{"compound": "Ag2CdSiTe4", "space_group": "C2", "method": "PBEsol", "remark": "doubtful: it relaxed to a cell whose proportions differ from the given one's by over 8%", "atomic volume [Å³ per atom]": 30.6}
{"compound": "MoIr", "space_group": "R3̄m", "method": "TPSS", "D(E) averaged from about 0.2 eV below to about 0.2 eV above EF [states/eV per atom]": 0.821, "mean Fermi velocity ⟨vF⟩ [10⁵ m/s]": 6.277}
{"compound": "CsVN₂", "space_group": "Fd3̄m", "system": "+1% uniaxial strain along [110]", "method": "PBEsol", "E_strained − E_unstrained [meV/atom]": 0.651, "uniaxial tensile stress (negative in compression) [GPa]": 1.247}
{"compound": "AsSb", "space_group": "P63/mmc", "method": "LDA", "remark": "doubtful: it includes the strain energy of another functional's geometry", "energy relative to the C2/m phase [meV/atom]": 113.9}
{"compound": "LaIrPtSi2", "space_group": "P4/nmm", "method": "PBEsol", "frequency of the lowest Γ-point optical mode (negative values denote imaginary frequencies) [cm⁻¹]": 75.85}
{"compound": "Hf2S2SeTe", "space_group": "Cm", "system": "at 2 GPa", "method": "OFR2", "calculated electronic band gap [eV]": 0.00}
{"compound": "Mn3Ru3Pt2Ni2", "space_group": "P4mm", "method": "PBEsol", "remark": "not the ground state", "formation energy [eV atom⁻¹]": 0.04}
{"compound": "CdSnBi2", "space_group": "Fm-3m", "method": "PBEsol", "atomic volume [Å³ per atom]": 27.5}